Compound & Space group & Case & Theory & Remark & Result \\
\hline
Mg$_2$In$_2$Se$_5$ & #164 & - & PET-MAD-S 1.6+D3(BJ) (machine-learned potential) & - & C44 12.02 GPa; Poisson's ratio (Hill) 0.305 \\
ordered CdS$_{0.25}$Se$_{0.75}$ & #31 & - & PET-OMAD-S (machine-learned potential) & without LO-TO splitting & ω$_{max}$(Γ) 265 1/cm \\
ordered Mg$_{0.75}$Zn$_{0.25}$O & #221 & biaxially strained by -1% in the (001) plane & HSE06+BSE & - & RI at 589 nm (incl. excitons) 1.861 \\
ScPt2In & I-4m2 & - & DFT (r2SCAN) & - & ρλ figure of merit for basal-plane transport 13.22 10⁻¹⁶ Ω m²; ρ$_0$ × λ (∥ c) 23.25 10⁻¹⁶ Ω m² \\